Calculated properties

Formula  Space group  System  Theory  Remark  Result
rhombohedral Ge1 Si6  R-3m  Al_{Ge}, 1-in-8 replacement  TASK  doubtful: the moment doesn't fit the electron count, so bands are partly filled on this k-mesh  M_tot per cell 0.555 Bohr magnetons; max. atomic spin moment m_s 0.037 Bohr magnetons
monoclinic Hg1 Se1 Te7 Zn7  Pm  Bi_{Te} (site 3 of 7), 1-in-14 replacement  MGGAC  doubtful  M_tot per cell 0.333 Bohr magnetons; max. atomic spin moment m_s 0.095 Bohr magnetons
413 MAX phase Ti4AlN3  -  Mn_{Ti} (3-fold site), 12.5% Mn doping  r²SCAN  doubtful: the cell isn't fully relaxed  M_tot per cell 2.98 Bohr magnetons; max. atomic spin moment m_s 3.085 Bohr magnetons
monoclinic KMnCl3 (potassium manganese chloride)  P21/m  neutral Mn_{i}, 30 atoms/cell  PBEsol  not the ground state  M_tot per cell 33 Bohr magnetons; max. atomic spin moment m_s 4.289 Bohr magnetons
monoclinic At6 La1 Li3  C2  neutral La_{Li} (site 2 of 3), 30 atoms/cell  r²SCAN  -  M_tot per cell 2 Bohr magnetons; max. atomic spin moment m_s 0.555 Bohr magnetons
tau-manganese aluminum  P4/mmm  Ga_{Al}, 1-in-16 replacement  r²SCAN  doubtful: the k-mesh, or the interpolation on it, may be too coarse  M_tot per cell 42 Bohr magnetons
rhombohedral Ca1 Ir1 O6 Sr3  R-3c  Cl_{O}, 1-in-24 replacement  PBEsol  -  M_tot per cell 2.972 Bohr magnetons; max. atomic spin moment m_s 0.469 Bohr magnetons
trigonal Ca2 Cl2 Te1  P-3m1  Sb_{Te}, 1-in-6 replacement  r²SCAN  doubtful  M_tot per cell 1 Bohr magnetons
monoclinic Cr1 La1 O1 Se2  C2/m  Co_{Cr} (12-fold site), 1-in-6 replacement  HSE06  -  M_tot per cell 15.5 Bohr magnetons; max. atomic spin moment m_s 3.129 Bohr magnetons
Sr3BSbO3  P63/mmc  Sn substituting for Sb, 1 in 6  PBEsol  -  M_tot per cell 1 Bohr magnetons; max. atomic spin moment m_s 0.409 Bohr magnetons
Cd3Zn3Se2Te4  P3m1  Mn substituting for Zn (site 2 of 3), 1 in 9  r²SCAN+rVV10  -  M_tot per cell 5 Bohr magnetons; max. atomic spin moment m_s 4.490 Bohr magnetons
tetragonal Ac1 N4 V1 Zn2  I-42m  neutral Zn_{N}, 32 atoms/cell  r²SCAN+rVV10  -  M_tot per cell 1 Bohr magnetons; max. atomic spin moment m_s 0.546 Bohr magnetons